Calculated properties

Calculations on Rb₂Tm₂PuS₆ (C2/m, No. 12) with r²SCAN+rVV10 yield an electron mass (along a) of 20 m_e and an electron mass (along b) of 42 m_e.